Calculated properties

Crystal, Space group, System, Functional, Result
Zr₃Ir₂AuAl₃, #189, "(10-10) surface, 12.6 Å thick", HSE, theoretical band gap 0.00 eV
ilmenite-type zinc metasilicate, -, "Ta_Zn, substituted fraction x = 1/8", r²SCAN+D3(BJ)-ATM, net spin moment of the cell 3 μB; largest spin moment on one atom 1.261 μB